Calculated properties

LDA run on Ti₃CaSr₂O₉ in Cmmm, +2% [010] uniaxial strain finished: longest Ca–neighbour distance in the first coordination sphere = 2.739 Å, mean lateral strain ε_lat = -0.495 %
GGA-PBE run on HfAl₂CaO₆ in Imm2, at 12 GPa finished: longest Ca–neighbour distance in the first coordination sphere = 2.355 Å, volume change = -6.042 %
GGA-PBE run on CaSrTi2O6 in Pmm2, +0.75% uniaxial strain along [100] finished: longest Ca–neighbour distance in the first coordination sphere = 2.441 Å, mean lateral strain ε_lat = -0.347 %
GGA-PBEsol run on anhydrite II (calcium sulfate), under biaxial strain of -0.5% in the (100) plane finished: longest Ca–neighbour distance in the first coordination sphere = 2.521 Å, ε⊥ (normal to the (100) plane) = 0.190 %
GGA-PBEsol run on MgCaAsI in Pmm2, under biaxial strain of +1% in the (001) plane finished: longest Ca–neighbour distance in the first coordination sphere = 3.133 Å, ε⊥ (normal to the (001) plane) = -1.422 %
GGA-PBEsol run on dicalcium silicate in P2₁/c, -3% [100] uniaxial strain finished: longest Ca–neighbour distance in the first coordination sphere = 2.618 Å, mean lateral strain ε_lat = 1.041 %
GGA-PBEsol run on ZnAgCa in C2/m, under biaxial strain of -1.5% in the (001) plane finished: longest Ca–neighbour distance in the first coordination sphere = 3.788 Å, ε⊥ (normal to the (001) plane) = 1.697 %
GGA-PBE run on CuCaOS in Pmmm, at 10 GPa finished: longest Ca–neighbour distance in the first coordination sphere = 2.733 Å, volume change = -11.30 %
GGA-PBEsol run on CaCl2-type calcium bromide in Pnnm, +1% [010] uniaxial strain finished: longest Ca–neighbour distance in the first coordination sphere = 2.895 Å, mean lateral strain ε_lat = -0.409 %
GGA-PBE run on ordered Ba₀.₅Ca₀.₅Cd₂Sb₂ in P2/m, +4.5% [010] uniaxial strain finished: longest Ca–neighbour distance in the first coordination sphere = 3.392 Å, mean lateral strain ε_lat = -1.213 %
GGA-PBEsol run on Ti₃SrCa₂O₉ in Amm2, -3% [100] uniaxial strain finished: longest Ca–neighbour distance in the first coordination sphere = 2.889 Å, mean lateral strain ε_lat = 1.247 %
r²SCAN run on Ca₃GeS in Imma finished: longest Ca–neighbour distance in the first coordination sphere = 2.921 Å